1. vacancy-ordered double perovskite rubidium hexachloroplumbate, on the lattice of Rb2PoCl6: r2SCAN meta-GGA direction-averaged optical dielectric constant 2.931, long-wavelength index of refraction (isotropic average) 1.712, birefringence n∥ − n⊥ relative to the optic axis 0.000